Simulation summary

| Crystal | Space group | System | Theory | Remark | Result |
|---|---|---|---|---|---|
| orthorhombic Ir₃Rh₃Pt₂Al₈ | Fmm2, No. 42 | Fmm2 site ordering, fraction of unlike pairs = 57% | MS1 | - | electronic density of states near the Fermi level (within about 0.4 eV) 0.261 states/eV per atom |
| tetragonal NbRu₄Al₃ | P4/mmm, No. 123 | - | DFT-PBEsol | - | electronic density of states near the Fermi level (within about 0.4 eV) 0.559 states/eV per atom |
| V8O15 | P-1 | +2.25% uniaxial strain along [010] | DFT-r2SCAN | - | electronic density of states near the Fermi level (within about 0.4 eV) 0.400 states/eV per atom; spin polarisation in the vicinity of the Fermi level 99.81 %; max. atomic spin moment ms 1.222 Bohr magnetons; strain energy 4.530 meV atom⁻¹; uniaxial tensile stress (negative in compression) 6.627 GPa |
| orthorhombic Mo₁₁Cr | Cmmm, No. 65 | keeping the V₁₁Cr lattice | DFT-r2SCAN | - | electronic density of states near the Fermi level (within about 0.4 eV) 0.573 states/eV per atom |
| orthorhombic TiHf₂VO₈ | C222, No. 21 | keeping the TiHf₂NbO₈ lattice | DFT-r2SCAN | doubtful | electronic density of states near the Fermi level (within about 0.4 eV) 0.116 states/eV per atom |
| orthorhombic Sr₃MnFeO₇ | Cmcm, No. 63 | - | HSE12s | not the ground state | electronic density of states near the Fermi level (within about 0.4 eV) 0.048 states/eV per atom; spin polarisation in the vicinity of the Fermi level 93.10 %; max. atomic spin moment ms 3.737 Bohr magnetons |
| orthorhombic SrLaVO₄ | Cmmm, No. 65 | - | BLYP | - | electronic density of states near the Fermi level (within about 0.4 eV) 0.300 states/eV per atom; spin polarisation in the vicinity of the Fermi level 85.86 %; max. atomic spin moment ms 1.672 Bohr magnetons |
| trigonal AlBNAs | P3m1, No. 156 | keeping the AlBNP lattice | DFT-HSE06 | - | electronic density of states near the Fermi level (within about 0.4 eV) 0.141 states/eV per atom |
| monoclinic ordered CdSiP₀.₅As₁.₅ | Cm, No. 8 | P1 site ordering, fraction of unlike pairs = 50% | LAK | - | electronic density of states near the Fermi level (within about 0.4 eV) 0.089 states/eV per atom |
| Ta5Au7 | C2/m | - | TM | - | electronic density of states near the Fermi level (within about 0.4 eV) 0.705 states/eV per atom |
| tetragonal V₃MoC₄ | I4/mmm, No. 139 | - | DFT (LDA) | - | electronic density of states near the Fermi level (within about 0.4 eV) 0.586 states/eV per atom |
| orthorhombic Ca₃NiN₃ | Cmcm, No. 63 | - | DFT-PBEsol | - | electronic density of states near the Fermi level (within about 0.4 eV) 0.620 states/eV per atom; spin polarisation in the vicinity of the Fermi level -18.12 %; max. atomic spin moment ms 0.439 Bohr magnetons |
| ZrPt2In | P42/mmc | - | DFT-HSE06 | - | electronic density of states near the Fermi level (within about 0.4 eV) 0.464 states/eV per atom |
| trigonal Ta₂WVS₈ | P3m1, No. 156 | - | r²SCAN+rVV10 | doubtful | electronic density of states near the Fermi level (within about 0.4 eV) 0.390 states/eV per atom; spin polarisation in the vicinity of the Fermi level -6.00 % |
| Sc8Se3 | R-3m | - | rev-vdW-DF2 | - | electronic density of states near the Fermi level (within about 0.4 eV) 1.158 states/eV per atom |
| Y6As2SbBi3 | C2/m | -4.5% uniaxial strain along [100], other dimensions held | AM05 | - | electronic density of states near the Fermi level (within about 0.4 eV) 0.177 states/eV per atom |